We ran DFT (r2SCAN) on tetragonal TmCoGa5 (No. 123) and found that its ε′(633 nm) is 7.7 and its imaginary permittivity ε″ at 633 nm is 23.